Computed values

We ran PBEsol on an ultrathin sheet of NbSe2 (ε = +2% along the shortest lattice translation, zero transverse strain) and found that its vacuum work function is 5.61 eV. We ran LDA on Ga2AlInAsBi3 (Cm) (fixed Ga2AlInAsSb3 cell) (remark: doubtful) and found that its average DOS within approximately ±0.2 eV of the Fermi level is 0.052 states/eV per atom. When IrPtNi2Si4 (Pm) is calculated with LDA, the average DOS within approximately ±0.2 eV of the Fermi level is 0.280 states/eV per atom. We ran PBEsol on a sheet of SbNbTe4 (+3% uniaxial strain in its plane, at right angles to a shortest lattice vector) and found that its lattice parameter a is 3.646 Å, its lattice parameter b is 6.360 Å, its average distance from each atom to its closest neighbor is 2.859 Å, its height difference Δz between the highest and lowest atoms is 4.721 Å, its shortest Sb–neighbor distance in the first coordination shell is 2.956 Å and its longest center-to-vertex distance in the Sb coordination polyhedron is 3.316 Å. When a sheet of VS2 (on the lattice of VSe2) is calculated with LDA, the spin polarisation near the Fermi level is 1.33 % and the maximum local spin moment is 0.139 μ_B. When beta-In2Se3 (R-3m) (+1.5% biaxial strain in the (0001) plane) is calculated with optB88-vdW (remark: doubtful), the average DOS within approximately ±0.2 eV of the Fermi level is 0.118 states/eV per atom. We ran r2SCAN on Ti2TaMo3 (Cmmm) (+2% biaxial strain in the (001) plane) and found that its average DOS within approximately ±0.2 eV of the Fermi level is 0.937 states/eV per atom. We ran PET-MAD-S 1.6 (machine-learned potential) on Cs2MgH2F2 (I4/mmm) (+1.5% uniaxial strain along [001]) and found that its average volume per atom is 19.0 A^3/atom.